crystal; symmetry; case; theory; surface energy σ [J m⁻²]
orthorhombic Ti3Pt2NiSi3; Imm2; (100) surface plane, 8.1 Å thick film; r²SCAN+rVV10; 2.6
orthorhombic TaNiB; Cmcm; (001) surface plane, 7.6 Å thick film; DFT (r2SCAN); 3.3